Computed values

1. HfMnCuRh (space group F-43m), on the lattice of HfMnIrRh: DFT-HSE06 magnetic moment 1.2 μB/atom